DFT results

PtOF2 in Cmc21 | DFT-r2SCAN | atomic volume 12.2 A^3/atom
Ba2LuO5 in P-1, no. 2 | DFT-r2SCAN | atomic volume 17.0 A^3/atom
VWCu2 in P21/m, no. 11 | DFT-r2SCAN | atomic volume 13.1 A^3/atom
HfWO5 in P-1, no. 2 | HSE06+D3 | atomic volume 12.7 A^3/atom